{"formula": "clean Mo(110)", "case": "reaction Mo(NMe2)4 → C8H23MoN4* + H* (by C-H scission; Mo(NMe2)4 = tetrakis(dimethylamido)molybdenum) at a full inhibitor layer of bis(dimethylamino)dimethylsilane (bound by SiMe2(NMe2)2 → SiC6H17N2* + ½ H2; 2.0 per nm²), 1.54 nm² cell", "xc": "r2SCAN+rVV10", "remark": "not checked against measurements; a product has no bond to the surface, and might desorb; the inhibitors move aside, over an unknown barrier", "final-state energy with products adsorbed, relative to reactants at infinite separation [eV]": 0.04}